crystal  symmetry  case  method  ΔHf [eV atom⁻¹]
Tm3NiGe3  C2/c  -  PBE  -0.8
Nd6O8(O2)  C2/m  -  r2SCAN  -3.4
Pd2ZnP  Pmn21  -  r2SCAN  -0.4
FeGeN2  Pna21  -  r2SCAN  -0.1
ZnIn2S4  R-3m  treated as non-magnetic  r²SCAN+rVV10  -0.7
Fe7Rh2Ga  P4/mmm  -  r2SCAN  -0.2
SrNi3O6  Cmcm  -  r²SCAN+rVV10  -1.6
Ba4Zn4Pb3Sb4  P-42m  -  r2SCAN  -0.6
NbSe2Cl2  P-1  -  r²SCAN+rVV10  -1.2
FeIr4Al3  I41/amd  -  r2SCAN  -0.8
ThMnC  P42/mmc  -  PBE  -0.2
NaNdSe2  R-3m  -  PBE  -1.7